Simulation summary

At the HSE06@PBE level, a two-dimensional (2D) nanosheet of BSb (in-plane εxx = εyy = -1%) shows a conduction band minimum below the vacuum level of 4.02 eV. According to r2SCAN, a two-dimensional (2D) nanosheet of platinum selenide PtSe2 (in-plane εxx = εyy = +2.4%) has a conduction band minimum below the vacuum level of 4.52 eV. At the revTPSS level, a two-dimensional (2D) nanosheet of ordered HfSe0.75S1.25 (in-plane εxx = εyy = +2.4%) shows a conduction band minimum below the vacuum level of 5.09 eV. At the PBE level, a two-dimensional (2D) nanosheet of ordered Hf0.5Zr0.5S2 (in-plane εxx = εyy = -1.5%) shows a conduction band minimum below the vacuum level of 5.29 eV. At the PBEsol0 level, a two-dimensional (2D) nanosheet of ordered Ga2Se0.5S2.5 shows a conduction band minimum below the vacuum level of 3.14 eV. At the HSE06 level, a two-dimensional (2D) nanosheet of ordered Sn0.5Ge0.5Se (+2% uniaxial strain along the shortest lattice vector) (remark: doubtful) shows a conduction band minimum below the vacuum level of 3.54 eV. According to r2SCAN, a two-dimensional (2D) nanosheet of lead selenide PbSe has a conduction band minimum below the vacuum level of 2.97 eV. At the HSEsol level, a two-dimensional (2D) nanosheet of Bi2GeTe4 (in-plane εxx = εyy = -1%) (remark: doubtful) shows a conduction band minimum below the vacuum level of 4.64 eV.